compound; symmetry; method; energy of formation [eV/atom]
monoclinic Tm3NbO7; Cm; DFT-PBE; -3.36